Calculated properties

Crystal & Space group & System & Functional & Remark & Surface energy γ [J/m2] \\
\hline
CdHg$_{3}$Te$_{4}$ & #160 & (11-20) surface, t$_{film}$ = 4.6 Å & r²SCAN+D3(BJ)-ATM & doubtful: it includes the strain energy of another functional's geometry & 0.22 \\
ZrTaN3 & Pnma & (100) surface, 11.4 Å film & PET-OMAD-S (machine-learned potential) & - & 1.33 \\
CsCuSe & #63 & (100) surface, t$_{film}$ = 5.4 Å & HISS+SOC & doubtful: it includes the strain energy of another functional's geometry & 0.18 \\
Cs$_{2}$Cd$_{2}$SPo$_{2}$ & #12 & (010) surface, t$_{film}$ = 9.4 Å & PBEsol & - & 0.27 \\
YGeBi & Cmcm & (001) surface, 8.3 Å film & HSE06 & doubtful: it includes the strain energy of another functional's geometry & 0.71 \\
YPd$_{2}$Ga & #62 & (100) surface, t$_{film}$ = 10.9 Å & HISS & doubtful: it includes the strain energy of another functional's geometry & 1.54 \\
RbGeF2Cl & P21/m & (010) surface, 15.0 Å film & r2SCAN & - & 0.16 \\
nickel(III) fluoride & #148 & (11-20) surface, t$_{film}$ = 7.2 Å & r2SCAN & doubtful: the cells may be in different spin or electronic states, so their differences needn't come from the stated change & 0.84 \\
In$_{2}$AlN$_{3}$ & #119 & (100) surface, t$_{film}$ = 10.1 Å & LDA & doubtful: it includes the strain energy of another functional's geometry & 1.82 \\
Pd$_{2}$Cu & #139 & (001) surface, t$_{film}$ = 11.0 Å & PET-OMat-S (machine-learned potential) & - & 1.50 \\
La$_{9}$Ga$_{4}$ & #87 & (101) surface, t$_{film}$ = 4.7 Å & r2SCAN & - & 0.88 \\
Fe$_{2}$CoNi & #160 & (11-20) surface, t$_{film}$ = 6.2 Å & MACE-MPA-0 (machine-learned potential) & doubtful: the cells may differ in a second way, such as a distortion that only some of them made, so their differences needn't come from the stated change & 2.36 \\
Ba$_{2}$AuP & #225 & (110) surface, t$_{film}$ = 11.0 Å & MS1 & doubtful: it includes the strain energy of another functional's geometry & 0.48 \\
pyrite-type plumbic oxide & - & (001) surface, t$_{film}$ = 8.1 Å & PBEsol+D3(BJ) & doubtful: it includes the strain energy of another functional's geometry & 1.49 \\
Cs$_{2}$AuH$_{5}$ & #107 & (100) surface, t$_{film}$ = 15.5 Å & HSE06 & - & 0.14 \\
Ba$_{3}$In$_{2}$Ge$_{2}$ & #71 & (100) surface, t$_{film}$ = 11.2 Å & MS-B86bl & doubtful: it includes the strain energy of another functional's geometry & 0.65 \\